Calculated properties

1. a-InGaZnO4 model prepared by cooling at 3 K/ps, O atom (bonded to 1 In and 3 Zn; 2.70 Å from the defect) at interstitial H (charge -1; as H on metal; nearest metals Zn at 1.7 Å, Ga at 1.8 Å, Ga at 3.0 Å, Zn at 3.3 Å and Ga at 3.3 Å): HSE06 on r²SCAN geometries (remark: such values missed their lab check; a learned potential made the glass; usually not the lowest form at this charge; includes a lasting rearrangement of the glass) NQCC C_Q for ¹⁷O -1.01 MHz